Simulation summary

According to r2SCAN+rVV10, the etch step *Hf + *OH + HBr(g) → *Hf-Br + H2O(g) (HBr turning OH into H2O; once the site has reacted with 1 HBr) on clean m-HfO2(001) (surface unit cell of 1.06 nm²) (remark: the reference surface relaxed to a lower form; the surface is metastable, as it has a lower form) has a zero-point correction to the adsorption energy before reaction of 0.05 eV and a zero-point correction to the reaction energy (from the separated reactants to the separated products) of 0.05 eV.